the first intermediate in the aqueous cleavage of the B-N bond of B(NH2)(OH)-NHB(NH2)2 (a cluster model of boron nitride) by HF with H3O⁺ (3 further explicit waters, etchant at 1 mol/L, its parts already together, associative path; at this point: adduct) was studied in ωB97M-V/SMD//B3LYP-D4, where its WBI(B–N_leaving) equals 0.81, its IAO charge on the central B atom equals 0.91 e, its intrinsic atomic orbital (IAO) charge of the departing nitrogen equals -0.87 e and its Wiberg bond index (WBI) for the new B-F bond equals 0.70.

Within ωB97M-V/SMD//B3LYP-D4, the second intermediate in the aqueous cleavage of the B-N bond of B(NH2)(OH)-NHB(NH2)2 (a cluster model of boron nitride) by OH⁻ (3 further explicit waters, etchant at 1 mol/L, associative path; at this point: adduct) is found to have a WBI(B–N_leaving) of 0.53, an IAO charge on the central B atom of 0.82 e and an intrinsic atomic orbital (IAO) charge of the departing nitrogen of -0.73 e.

Within ωB97M-V/SMD//B3LYP-D4, the second transition state in the aqueous cleavage of the B-N bond of B(OH)2-NHSiH3 (a cluster model of SiBN) by acid hydrolysis with H3O⁺ (3 further explicit waters, etchant at 1 mol/L, associative path; at this point: H transfer) is found to have a WBI(B–N_leaving) of 0.61, an IAO charge on the central B atom of 0.89 e and an intrinsic atomic orbital (IAO) charge of the departing nitrogen of -0.85 e.

the intermediate in the aqueous cleavage of the B-N bond of B(OH)2-NHBH2 (a cluster model of boron nitride) by OH⁻ (3 further explicit waters, etchant at 1 mol/L, associative path; at this point: adduct) was studied in ωB97M-V/SMD//B3LYP-D4, where its WBI(B–N_leaving) equals 0.76, its IAO charge on the central B atom equals 0.85 e and its intrinsic atomic orbital (IAO) charge of the departing nitrogen equals -0.80 e.

Within ωB97M-V/SMD//B3LYP-D4, the first transition state in the aqueous cleavage of the B-N bond of B(OH)2-NHB(NH2)2 (a cluster model of boron nitride) by F⁻ (3 further explicit waters, etchant at 1 mol/L, associative path; at this point: B-F forms) is found to have a WBI(B–N_leaving) of 0.92, an IAO charge on the central B atom of 0.87 e, an intrinsic atomic orbital (IAO) charge of the departing nitrogen of -0.86 e and a Wiberg bond order (WBO) of the forming boron–fluorine bond of 0.27.